DFT results

At the DFT-r2SCAN level, MnPt (P4/mmm) shows a resistivity times mean free path along worst axis of 51.4 ×10⁻¹⁶ Ω m².